formula	case	method	remark	result
amorphous HfO2 with 6.7 OH per nm²	reaction O-H* + Hf(NMe2)4 → O-Hf(NMe2)3* + HNMe2 (Hf(NMe2)4 = tetrakis(dimethylamido)hafnium) at a full inhibitor layer of benzenethiol (bound by PhSH + OH* → C6H5S* + H2O; 4.2 per nm²), less one molecule per cell,, 1.19 nm² cell, gas at 10 Pa	transition-state theory on ωB97M-V//r2SCAN+rVV10	not checked against measurements; a surface atom is drawn up, over an unknown barrier; from a constrained structure, not a true saddle; one patch of a glass that a learned potential made; with estimated vibrations	log10 of the first-order rate constant for reaction of the adsorbed species, in s⁻¹, at 250 °C -5.8
bare amorphous InGaZnO4	O atom (in HO2; bonded to H and O, and to Zn of the surface) of reacted H2O2 (split into HO2 (on Zn) and H (on O)), coverage 0.86 per nm²	r2SCAN ΔSCF on r2SCAN+rVV10 geometries	not checked against measurements; one small patch, and a learned potential made the glass; other products may be lower; less sure, as electrons probably drifted into a level that the hole pulls down	BE(O 1s) − BE(O 1s of O bonded to H and O in gaseous H₂O₂) -0.80 eV; final-state (screening) part of the O 1s shift (relative to O bonded to H and O in gaseous H2O2) -2.44 eV
amorphous In-Ga-Zn oxide (In:Ga:Zn = 3:1:1)	In atom (bonded to 5 O; 2.63 Å from the defect) at interstitial H (charge +1; as a hydroxyl; nearest metals Ga at 2.6 Å, In at 2.6 Å, In at 2.6 Å, In at 3.0 Å and Zn at 3.2 Å)	r2SCAN meta-GGA	not checked against measurements; a learned potential made the glass; without the cell's charged background, about 0.2 eV higher per unit of positive charge; with the core hole its sign may differ	initial-state In 1s core-level binding energy shift relative to the In average in the defect-free film 0.07 eV; initial-state ΔBE(In 1s) vs. the same atom without the defect 0.06 eV
gaseous FeOF2⁺	quartet, cation of: difluorooxoiron	ωB97M-V//ωB97X-D3(BJ)	a ground state's spin is unsure; spin-contaminated	sextet energy relative to the quartet (without ZPE) 0.29 eV
the aqueous cleavage of the Si-N bond of SiCl(OH)2-NHSiH3 (a cluster model of nitride with leftover Cl) by HF2⁻	3 further explicit waters, etchant at 1 mol/L	LC-ωPBE-D3(BJ)/SMD//B3LYP-D4	this method missed its lab check	G(reactant complex) − G(separated reactants) at 25 °C 11.2 kJ/mol; G_rel of the product complex (25 °C, reference: infinitely separated reactants) -37.1 kJ/mol
polar orthorhombic (Pca21) Hf0.5Zr0.5O2 with Gd on 6.25% of the cation sites and compensating vacancies on 1.56% of the O sites	(111) film at -2% biaxial strain, one quasi-random Hf15Zr15Gd2O63 cell, single domain, axis 1 the long one and 3 along the polarization as counted from fluorite	r2SCAN meta-GGA	not checked against measurements	clamped-film piezoelectric coefficient d33,f along the film normal -4.13 pm/V
a free-standing (-111) film of 6 cation layers cut from monoclinic (P21/c) HfO2	bare, doped with 2 Nd for Hf and 1 O vacancy per 44 Å² cell, dopants in the outermost cation layer	r2SCAN on r2SCAN+rVV10 geometries	not checked against measurements	solution energy (taking up hexagonal Nd2O3 and giving off monoclinic HfO2) -0.485 eV per Nd; dopant-induced shift in the vacuum-level step ΔE_vac (dopant side minus far side) -1.42 eV
SF₆ on α-cristobalite SiO₂(101) with 2.4 trimethylsiloxy and 2.4 OH groups per nm²	molecular adsorbate, areal density 0.61 nm⁻²	ωB97M-V//r2SCAN+rVV10	not checked against measurements; one of several forms of this termination	binding energy to the surface (negative if bound) -0.25 eV
reaction SiH(CF₃)(g) + e⁻ → SiH⁺(g) + CF₃(g) + 2e⁻	-	PBE0-D3(BJ)//ωB97X-D3(BJ)	not checked against measurements	0 K thermochemical threshold energy 10.92 eV
gas-phase dissociation AlH(nBu)⁺ → AlH⁺ + nBu	-	ωB97M-V//ωB97X-D3(BJ)	not checked against measurements	energy change on dissociation at 0 K 4.05 eV
S substituting for Ni at the Σ5 (310)[001] symmetric tilt grain boundary in CsCl-type NiAl	one solute atom per 0.78 nm²	DFT (PBEsol)	not checked against measurements; the solute relaxes over 1 Å off that site	min E_seg vs. substitutional solute in bulk NiAl (E_seg < 0: segregation favored) -1.69 eV
gas-phase dissociative ionization e⁻ + GeH3(SMe) → GeH3 + SMe⁺ + 2 e⁻	-	r2SCAN-D4//ωB97X-D3(BJ)	not checked against measurements	0 K thermochemical threshold energy 12.09 eV